Simulation summary

compound  symmetry  functional  result  expt.
MnZrF6  R-3  r2SCAN+U  enthalpy of formation -3.6 eV per atom  -
NaAgC2  P-6m2  r2SCAN meta-GGA  average volume per atom 22 Å³/atom  -
P2O5  Fdd2  r2SCAN+rVV10  B0 50 GPa  P2O5 (amorphous): bulk modulus = 25.3 GPa
CsTlI2  Fm-3m  HSEsol  enthalpy of formation -1.1 eV per atom  -
LiMg2AlF8  Cmm2  G0W0 with the Bethe-Salpeter equation (from r2SCAN)  computed optical energy gap from BSE on top of G0W0 11.37 eV; lowest direct exciton energy (G0W0+BSE) 11.37 eV; computed excitonic binding energy entering the optical bandgap 1.58 eV  -
CsRbCr2Cl6  P2_1  r2SCAN+rVV10  average volume per atom 27 Å³/atom  -
AgIn3As2Te2  Pmc2_1  r2SCAN+rVV10  modulus of rigidity 16.6 GPa; Young's modulus 44.9 GPa  -
Na2PbCl4  P4/mmm  r2SCAN+rVV10  total magnetic moment per atom 0.0 μB per atom  -
LiMnBO3  P-1  r2SCAN+U  D_calc 3.28 g/cm³; signed distance to the hull of all other phases (positive above) 5 meV per atom  -
Ba2OTe  P4/nmm  r2SCAN+rVV10  modulus of rigidity 18 GPa; Young's modulus 47 GPa  -
CaPbMgCl6  P-6  r2SCAN+rVV10  D_calc 4.12 g/cm³; cohesive energy (E_coh) 3.71 eV per atom  -
KAgTe  P6_3/mmc  HSEsol  computed smallest direct gap 1.29 eV; D_calc 4.89 g/cm³; signed distance to the hull of all other phases (positive above) -52 meV per atom  -